First-principles data

[r²SCAN] NbMo2 in P-3m1, (10-10) surface, 11.6 Å film: average distance from each atom to its closest neighbor = 2.670 Å, film thickness t from the outermost nuclear positions = 10.21 Å, separation of the closest pair of atoms = 2.566 Å
[PET-OMat-S (machine-learned potential)] Co6HfSi6 in P6/mmm, hexagonal: compression modulus = 206 GPa
[r²SCAN] Rh4Cr(110) in I4/m, tetragonal, t_film = 12.6 Å (remark: doubtful): E_vac − EF = 4.5 eV
[PBEsol+D3(BJ)] In2PSb(10-10) in P-3m1, trigonal, t_film = 3.4 Å (remark: doubtful: it includes the strain energy of another functional's geometry): surface energy σ = 0.9 J/m^2